At the PET-MAD, by classical dynamics level, NaBaH3 (Pnma) (element: H, temperature: 600, vacancies: 2) (remark: the mean slope of a curved Arrhenius plot) shows an activation energy of H's diffusion with 2% of its sites empty, in dynamics under a universal potential of 0.22 eV.